Calculated properties

Task: estimate the r²SCAN result for Ni2 Sc1 Zr3 (Cmmm).
Answer: formation energy -0.28 eV per atom

Q: What does r²SCAN give for BaPbSn2O6 (Imm2)?
A: The formation energy is -2.01 eV per atom.

Task: estimate the r²SCAN result for Hg1 Na2 (P6/mmm).
Answer: formation energy -0.13 eV per atom

Q: What does r2SCAN+rVV10 give for Ca1 P2 Pt1 (Cmcm)?
A: The formation energy is -1.00 eV per atom.

Task: estimate the r²SCAN result for Be1 Co1 Ni1 Si1 (P4/nmm).
Answer: formation energy -0.51 eV per atom

Task: estimate the r2SCAN+rVV10 result for indium selenide bromide (InSeBr) (P2$_{1}$/m).
Answer: formation energy -0.82 eV per atom

Q: What does r2SCAN+rVV10 give for HgPo (Fm-3m)?
A: The formation energy is 0.01 eV per atom.

Q: What does r²SCAN give for Cs1 O2 Sc1 (R3m)?
A: The formation energy is -2.77 eV per atom.